DFT results

triclinic ordered MgHf₀.₅Ti₀.₅N₂ (P1) by r2SCAN-L (remark: doubtful: it includes the strain energy of another functional's geometry) -> energy relative to the P2/m order -4.937 meV/atom
orthorhombic ordered CrTa₀.₅Nb₀.₅C₂ (Imma), Imma configuration, 62% heteroatomic pairs by HISS (remark: not the ground state; doubtful: it includes the strain energy of another functional's geometry) -> energy relative to the P2/m order 18.58 meV/atom
orthorhombic Y₄AsSb₂Se (Cmmm) by LDA (remark: doubtful: it includes the strain energy of another functional's geometry) -> energy relative to the P2/m order 20.93 meV/atom
La4PtSeS2 (Imma), Imma order with 46% unlike pairs by HSE06 (remark: doubtful: it includes the strain energy of another functional's geometry) -> energy relative to the P2/m order 0.527 meV/atom
orthorhombic PbCdSn₂Se₄ (Imma) by GGA-PBEsol -> energy relative to the P2/m order 0.026 meV/atom
orthorhombic BaSrCdLaTe₄ (Imma), Imma configuration, 50% heteroatomic pairs by SevenNet-0 (machine-learned potential) -> energy relative to the P2/m order 0.173 meV/atom
Sc3AlN4 (R-3m) by r²SCAN -> energy relative to the P2/m order -39.00 meV/atom
monoclinic ordered Ta₀.₅Nb₀.₅C (Pm) by optB88-vdW (remark: doubtful: it includes the strain energy of another functional's geometry) -> energy relative to the P2/m order 1.675 meV/atom
monoclinic ordered GaSe₀.₅S₀.₅ (P2₁/m) by RPA@r2SCAN -> energy relative to the P2/m order 2.048 meV/atom
orthorhombic ordered Y₂Si₀.₅Ge₀.₅Te (Cmmm) by optB88-vdW (remark: doubtful: it includes the strain energy of another functional's geometry) -> energy relative to the P2/m order 98.78 meV/atom
orthorhombic Ca₂AgSbS₄ (Imma), Imma configuration, 62% heteroatomic pairs by revTPSS (remark: doubtful: it includes the strain energy of another functional's geometry) -> energy relative to the P2/m order -13.94 meV/atom
orthorhombic TiV₂CrN₄ (Imma), Imma configuration, 46% heteroatomic pairs by SOGGA (remark: doubtful: it includes the strain energy of another functional's geometry) -> energy relative to the P2/m order 0.536 meV/atom